[PET-MAD-S 1.6 (machine-learned potential)] Hf4NbC2N3 (space group #8) (remark: without LO-TO splitting): highest optical phonon frequency at Γ = 610 1/cm
[optB88-vdW] TaMo3Se4Te4 (space group #1), neutral Te_i defect, 24-atom cell, from the pure elements (remark: doubtful: it includes the strain energy of another functional's geometry): E_f = 3.22 eV